First-principles data

TiVO$_4$ (I$\bar{4}$m2, tetragonal), started as F222; GGA-PBEsol; density of states within about 0.4 eV of the Fermi level: 0.446 states/eV per atom; spin polarisation near the Fermi level: 83.77 %; largest spin moment on one atom: 0.714 μB; energy relative to the Pmc21 structure: -11.93 meV/atom
Ag3Zn (Pm-3m); WC; volume: 16.1 Å³/atom
RbScHf$_2$O$_6$ (Amm2, orthorhombic), at 2.5 GPa; PET-OMat-S (machine-learned potential); volume: 13.9 Å³/atom
1T-platinum(IV) selenide (P$\bar{3}$m1, trigonal), -2% uniaxial strain along [0001]; rev-vdW-DF2; lowest optical phonon at the zone centre (negative if imaginary): 161.6 cm⁻¹